Computed values

orthorhombic nitrous oxide [Pnma], at 4 gigapascals; GAM (remark: doubtful); hole effective mass (harmonic mean over directions) 3.777 m0
orthorhombic Ti5Sn [Cmmm]; SOGGA11; mean atomic volume 19 Å^3/atom
anti-K2NiF4-type Ca4As2O; GGA-PBEsol; conduction-band effective mass 0.26 m0
tetragonal xenon dichloride [I4/mmm]; LDA; heat of formation -0.1 eV/atom
tetragonal CuCd2GaS4 [I-42m], -0.5% [001] uniaxial strain; HSE; mean atomic volume 22 Å^3/atom
tetragonal Ge3SnSe2Te2 [P4mm], +1.6% [110] uniaxial strain; r²SCAN; ΔE vs. the undeformed cell 2.585 meV atom⁻¹; σ_uniaxial (tensile > 0) 2.009 GPa
tetragonal Pb4SSeTe2 [P4/mmm]; r²SCAN; heat of formation -0.5 eV/atom
W9Nb2 [C2/m]; PET-OMAD-S (machine-learned potential) (remark: without LO-TO splitting); maximum zone-center phonon frequency (no LO-TO splitting) 234 cm^-1
monoclinic C8H5NiS5 [P21], at 3 gigapascals; r2SCAN+rVV10; net magnetization 0.1 μB per atom
tetragonal Ca3ScAu4 [P4/mmm], (001)-plane biaxial strain: -3%; GGA-PBEsol; mean atomic volume 21 Å^3/atom
Mg2Hf2Pt4SbAs3 [C2], -2.4% biaxial strain in the (001) plane; r²SCAN; maximum first-shell bond length around magnesium 3.100 Å; lattice strain perpendicular to the (001) planes 2.289 %
tetragonal CaPbTe2 [P4/mmm]; GGA-PBEsol; heat of formation -1.0 eV/atom
monoclinic InCrGaF6 [C2]; HSE; heat of formation -2.5 eV/atom
hexagonal IrSn8 [P-62m]; PET-OMat-S (machine-learned potential); K_0 38 GPa
trigonal Sn3Ge12Pb [P3m1], +0.5% [11-20] uniaxial strain; r²SCAN; theoretical band-gap energy 0.0 eV
tetragonal LaRuFeSi2 [I-4m2]; GGA-PBEsol; minimum optical phonon frequency ω_min at the Γ point (imaginary modes negative) 136.7 cm^-1
trigonal Zn2BeCd3Se6 [P3m1]; HSE; theoretical min. direct gap 1.752 eV; hole effective mass (harmonic mean over directions) 0.380 m0
Co5Al3 [Cmmm]; r²SCAN (remark: doubtful); mean atomic volume 11 Å^3/atom
orthorhombic Ag2SnPbTe4 [Fmm2]; GGA-PBEsol; mean atomic volume 35 Å^3/atom
tetragonal TiNbMo6 [P4/mmm]; LDA; density of states N(E) averaged over approximately E_F ± 0.2 eV 0.617 states/eV per atom
monoclinic Cu2InAlO4 [P2/m], (100)-plane biaxial strain: +0.5%; r²SCAN; conduction-band effective mass 0.57 m0
rhombohedral Ca2Ni6GaC [R-3m]; r²SCAN; heat of formation -0.3 eV/atom
orthorhombic Sr7In3O2 [Cmmm], -1% [100] uniaxial strain; GGA-PBEsol; mean atomic volume 28 Å^3/atom
tetragonal Ta6ZnAu [P4/mmm]; PET-OMAD-S (machine-learned potential); Voigt–Reuss–Hill shear modulus 54.89 GPa; Young's modulus (Voigt–Reuss–Hill average) 149.5 GPa; elastic constant C11 222.1 GPa; elastic constant C12 187.4 GPa; elastic constant C13 138.8 GPa; elastic constant C33 246.5 GPa
orthorhombic Hf2Co4MgZn [Amm2]; GGA-PBEsol; density of states N(E) averaged over approximately E_F ± 0.2 eV 0.498 states/eV per atom
rhombohedral NbCo3Si4 [R3]; HSE; mean atomic volume 12 Å^3/atom
cubic CaFe3O4 [Pm-3m], parallel magnetic moments; HSE; max. atomic spin moment m_s 3.533 Bohr magnetons
Al2TeSe2 [P1], on the lattice of Ga2TeSe2; HSE; average nearest-neighbor distance 2.411 Å; average Al-site bond length (4 nearest neighbors) 2.492 Å
orthorhombic In4NP2Sb [Pmm2]; r²SCAN; theoretical band-gap energy 0.0 eV
trigonal Zn8S5Se2Te [P3m1], (0001)-plane biaxial strain: -1.5%; GGA-PBEsol; photon energy at which the absorption coefficient reaches 10 μm⁻¹ 3.045 eV; 589 nm reflectivity 24.54 %; index of refraction at 589 nm 2.958; extinction coefficient at 589 nm 0.118; index of refraction at 193 nm 1.974; extinction coefficient at 193 nm 2.343
orthorhombic Co5Ga3 [Cmmm]; PBEsol+DMFT; largest long-lived d-shell local moment in the paramagnetic state 1.623 Bohr magnetons; maximum instantaneous local moment of a d shell 1.868 Bohr magnetons; quasiparticle mass enhancement 1/Z 4.872
tetragonal TiNbN2 [P4/mmm], (001)-plane biaxial strain: +1.6%; GGA-PBEsol; mean atomic volume 10 Å^3/atom